[r2SCAN] Y2CuB4O10 (P21/c): effective mass m_n* for electrons 24° away from [101] = 12 m0, b-axis electron effective mass = 24 m0, effective mass m_n* for electrons 14° away from [10−1] = 27 m0
[r2SCAN] hexagonal cesium sodium osmium oxide (Cs3NaOs2O9) (#194): electron mass parallel to the c-axis = 6.4 m0
[r²SCAN+rVV10] Ca3BN2I3 (R32): electron effective mass in the ab plane = 0.90 m0, electron mass parallel to the c-axis = 0.56 m0
[r²SCAN+rVV10] monoclinic sodium samarium dysprosium selenide (Na3Sm2DySe6) (#12): b-axis electron effective mass = 0.44 m0, electron effective mass along a = 0.44 m0, effective mass of electrons along the ab-plane normal = 0.64 m0
[r²SCAN+rVV10] monoclinic LuTlGeS3 (#11): b-axis electron effective mass = 0.19 m0, electron effective mass at 5° from c* = 2.0 m0, electron effective mass m_e* at 5° from a = 6.9 m0
[r²SCAN+U] trigonal BaMnP2O8 (#147): electron effective mass in the ab plane = 21 m0, electron mass parallel to the c-axis = 46 m0
[r2SCAN] trigonal Ba-Pb-Sn compound BaPbSn (#156): electron effective mass in the ab plane = 0.060 m0, electron mass parallel to the c-axis = 0.40 m0
[r²SCAN+rVV10] alpha-P4S4: effective mass m_n* for electrons 4° away from [10−1] = 1.3 m0, effective mass m_n* for electrons 2° away from [101] = 1.9 m0, b-axis electron effective mass = 2.8 m0
[r²SCAN+rVV10] orthorhombic rubidium copper chloride (Rb3Cu2Cl7) (#68): electron mass parallel to the c-axis = 2.5 m0, electron effective mass along a = 2.6 m0, b-axis electron effective mass = 41 m0
[r²SCAN+rVV10] trigonal LiGeSbF6 (#143): electron effective mass in the ab plane = 1.6 m0, electron mass parallel to the c-axis = 1.3 m0
[r2SCAN] trigonal ZnSb2O6 (#162): electron effective mass in the ab plane = 0.25 m0, electron mass parallel to the c-axis = 0.29 m0
[r2SCAN] monoclinic sodium neptunium zirconium nitride (Na3NpZr2N6) (#12): effective electron mass at 19° to the c direction = 9.8 m0, effective mass of conduction electrons along a direction inclined 19° to the reciprocal lattice vector a* = 19 m0, b-axis electron effective mass = 21 m0